HSEsol predicts that the Ag8Zn2Ga(1 1 0) surface (C2/m) (7.8 Å film) has a density of states within about 0.2 eV of the Fermi level of 0.242 states/eV per atom. GAM gives Sc5C (R-3m) a density of states within about 0.2 eV of the Fermi level of 1.444 states/eV per atom. vdW-DF2 predicts that a (110)-oriented film of CoPt2Cu (about 8 Å thick, with Ir for the outermost Co) has a density of states within about 0.2 eV of the Fermi level of 1.160 states/eV per atom, a spin polarisation near the Fermi level of -28.51 % and a largest spin moment on one atom of 1.861 μB. mBEEF predicts that CaMgAu2 (R-3m) has a density of states within about 0.2 eV of the Fermi level of 0.436 states/eV per atom and a mean Fermi velocity of 7.941 10⁵ m/s. HSE06 predicts that the (110) surface of Y2ZnIn (P4/mmm) (7.6 Å film) has a density of states within about 0.2 eV of the Fermi level of 0.642 states/eV per atom. r2SCAN predicts that the Ti3Al(1 0 0) surface (I4/mmm) (7.9 Å film) has a density of states within about 0.2 eV of the Fermi level of 1.143 states/eV per atom. rev-vdW-DF2 predicts that the (100) surface of BaIrNiAs2 (I-4m2) (4.0 Å film) has a density of states within about 0.2 eV of the Fermi level of 0.847 states/eV per atom. r2SCAN+rVV10 gives CsCl-type FeSi a density of states within about 0.2 eV of the Fermi level of 0.325 states/eV per atom and a mean Fermi velocity of 1.710 10⁵ m/s. TM gives Cs4PtO4 (I4/m) a density of states within about 0.2 eV of the Fermi level of 1.113 states/eV per atom. AM05 predicts that the HfTaW2Si2(1 1 0) surface (Fmm2) (8.7 Å film) has a density of states within about 0.2 eV of the Fermi level of 0.792 states/eV per atom. r2SCAN gives MgV2Rh3 (P4/mmm) a density of states within about 0.2 eV of the Fermi level of 1.075 states/eV per atom. HSE06 gives the Rh4Pt5(1 1 0) surface (I4/mmm) (11.6 Å film) a density of states within about 0.2 eV of the Fermi level of 1.104 states/eV per atom. LDA predicts that the (0001) surface of Mg6Rh2Pd (P-3m1) (16.9 Å film) has a density of states within about 0.2 eV of the Fermi level of 0.332 states/eV per atom. HSE12s+SOC gives the (100) surface of Ca2Pd2Ag (Immm) (4.5 Å film) (remark: doubtful) a density of states within about 0.2 eV of the Fermi level of 0.412 states/eV per atom. HSEsol predicts that Au3Cu (R-3m) has a density of states within about 0.2 eV of the Fermi level of 0.234 states/eV per atom and a mean Fermi velocity of 14.50 10⁵ m/s. r2SCAN+SOC gives InGaBSb3 (Imm2) a density of states within about 0.2 eV of the Fermi level of 0.050 states/eV per atom. r2SCAN+SOC predicts that Li2CaAg2P2 (R-3m) has a density of states within about 0.2 eV of the Fermi level of 0.069 states/eV per atom. HSE06 gives the NbSn2(0 0 1) surface (I4/mmm) (9.3 Å film) a density of states within about 0.2 eV of the Fermi level of 0.437 states/eV per atom. HISS gives a (110) film of MgSc2Ir (about 9 Å thick (on the ordered crystal's own axes), with Co for the outermost Ir) a density of states within about 0.2 eV of the Fermi level of 0.644 states/eV per atom. PBEsol gives the (010) surface of AgCu3Au4Sn4 (C2/m) (6.5 Å film) (remark: doubtful: the k-mesh, or the interpolation on it, may be too coarse) a density of states within about 0.2 eV of the Fermi level of 0.329 states/eV per atom. rev-vdW-DF2 gives the (100) surface of SrZn2Ge2 (P4/nmm) (6.5 Å film) (remark: doubtful) a density of states within about 0.2 eV of the Fermi level of 0.433 states/eV per atom. PBEsol gives the Rh2Au3Zn4(11-20) surface (P-3m1) (8.6 Å film) a density of states within about 0.2 eV of the Fermi level of 0.351 states/eV per atom. PBEsol gives the MgIrGe(1 0 0) surface (P4/nmm) (6.1 Å film) a density of states within about 0.2 eV of the Fermi level of 0.542 states/eV per atom. PBEsol predicts that the HfTiNbN3(11-20) surface (P3m1) (7.7 Å film) has a density of states within about 0.2 eV of the Fermi level of 0.501 states/eV per atom. PBEsol predicts that the Ce2Ni2Sn(0 0 1) surface (Immm) (3.9 Å film) has a density of states within about 0.2 eV of the Fermi level of 2.913 states/eV per atom, a spin polarisation near the Fermi level of 88.64 % and a largest spin moment on one atom of 0.906 μB. vdW-DF3-opt1 gives a (11-20) film of BaAgSi (about 11 Å thick (on the ordered crystal's own axes), with Au for the outermost Ag) a density of states within about 0.2 eV of the Fermi level of 0.843 states/eV per atom. r2SCAN gives the PdCuGa(1 0 0) surface (I4mm) (4.6 Å film) a density of states within about 0.2 eV of the Fermi level of 0.418 states/eV per atom. HSE06 predicts that the Ta5Mo(10-10) surface (P-3m1) (8.0 Å film) has a density of states within about 0.2 eV of the Fermi level of 0.953 states/eV per atom. vdW-DF-cx gives the YScAgCu(1 1 0) surface (P4mm) (9.5 Å film) a density of states within about 0.2 eV of the Fermi level of 0.865 states/eV per atom. HSE06 gives the Mn(0 1 0) surface (Cmcm) (13.7 Å film) a density of states within about 0.2 eV of the Fermi level of 0.718 states/eV per atom. PBEsol predicts that the (110) surface of Sr4YTe5 (I4/m) (7.2 Å film) has a density of states within about 0.2 eV of the Fermi level of 0.438 states/eV per atom. r2SCAN+rVV10 gives Ta3MnRu2 (P4/mmm) a density of states within about 0.2 eV of the Fermi level of 0.795 states/eV per atom.